Calculated properties

1. amorphous InGaZnO4 of low density (4.75 g/cm³), 9 O atoms (those within 4 Å of the defect) at an O vacancy (charge +2; the missing O was bonded to 2 In and 1 Ga; nearest metals In at 2.1 Å, In at 2.3 Å, Ga at 2.7 Å, Ga at 3.3 Å and Ga at 3.9 Å): r2SCAN (remark: not checked against measurements; a learned potential made the glass; without the cell's charged background, about 0.2 eV higher per unit of positive charge) mean initial-state O 1s binding-energy shift (relative to the same atoms without the defect) 0.10 eV